{"formula": "inverse spinel magnesium orthotitanate", "sg": "No. 74", "xc": "r2SCAN meta-GGA", "elastic constant C44 [GPa]": 110, "elastic constant C55 [GPa]": 103, "elastic constant C66 [GPa]": 49.8}
{"formula": "paralaurionite (lead hydroxychloride)", "xc": "HSE06 hybrid DFT", "computed E_g [eV]": 3.78}
{"formula": "HfMo6Ta5", "sg": "No. 71", "xc": "r2SCAN meta-GGA", "plasma frequency ω_p [eV]": 6.93, "Fermi velocity v_F (rms) [×10⁵ m/s]": 5.97, "ρλ [×10⁻¹⁶ Ω m²]": 6.96, "min. plasma freq. [eV]": 6.43, "largest principal plasma frequency [eV]": 7.66, "electrical resistivity times electron mean free path (ρ·λ) for transport along the best axis [×10⁻¹⁶ Ω m²]": 5.91}
{"formula": "F6LiMo", "sg": "No. 12", "xc": "r²SCAN+U", "magnetization [T]": 0.11}
{"formula": "RhSiY", "sg": "No. 129", "xc": "r2SCAN meta-GGA", "plasma frequency ω_p [eV]": 3.26, "Fermi velocity v_F (rms) [×10⁵ m/s]": 4.30, "ρλ [×10⁻¹⁶ Ω m²]": 21.0, "min. plasma freq. [eV]": 3.03, "largest principal plasma frequency [eV]": 3.37, "electrical resistivity times electron mean free path (ρ·λ) for transport along the best axis [×10⁻¹⁶ Ω m²]": 19.0}
{"formula": "GdMoO4", "sg": "No. 141", "xc": "r²SCAN+U", "Weiss constant θ [K]": -13}
{"formula": "1T-tantalum carbosulfide", "sg": "No. 164", "xc": "r²SCAN+rVV10", "unscreened Drude plasma energy [eV]": 4.13, "lowest of the three principal unscreened plasma energies [eV]": 1.03, "lowest plasmon energy ħω_pl [eV]": 1.91, "photon-energy span of the clear window above the plasmon [eV]": 0.00, "opaque-surface solar absorptance α_sol [%]": 51, "visible light transmission (VLT) through a 10 nm film [%]": 59}
{"formula": "GePd3Si2Ti3", "sg": "No. 189", "xc": "r2SCAN meta-GGA", "electric field gradient V_zz at Ti [×10²¹ V/m²]": -0.20, "Ti quadrupolar asymmetry parameter η_Q": 0.82, "magnitude of the Ti quadrupole coupling constant [MHz]": 1.19, "position of the highest-frequency peak in the titanium NQR spectrum [MHz]": 0.236, "electric field gradient V_zz at Pd [×10²¹ V/m²]": -3.21, "Pd quadrupolar asymmetry parameter η_Q": 0.60}
{"formula": "Y3As2P", "sg": "Fddd", "xc": "r2SCAN meta-GGA", "closest Y–P contact distance [Å]": 2.86, "closest Y–As contact distance [Å]": 2.89}
{"formula": "C15H16Cl2N2Pd", "sg": "No. 2", "xc": "HSE06 hybrid DFT", "computed smallest valence-to-conduction band separation at the same k-point [eV]": 2.79, "computed E_g (with SOC) [eV]": 2.74}
{"formula": "C14H20CaO2", "sg": "No. 43", "xc": "r²SCAN+rVV10", "m_e* (DOS) [m_e]": 3.4, "N_c at room temperature [cm^-3]": 1.6e+20, "spacing of the two lowest CBs [eV]": 0.05, "density of states effective mass of holes [m_e]": 22, "valence band effective density of states N_v at room temperature [cm^-3]": 2.6e+21, "ΔE(VB1–VB2) [eV]": 0.00}
{"formula": "MoO33Ta12", "sg": "No. 5", "xc": "r2SCAN meta-GGA", "band gap pressure coefficient [meV/GPa]": -6.7, "computed band gap volume deformation potential [eV]": 1.28, "computed direct-gap volume deformation potential a_V [eV]": -0.91, "modulus of hydrostatic compression [GPa]": 189}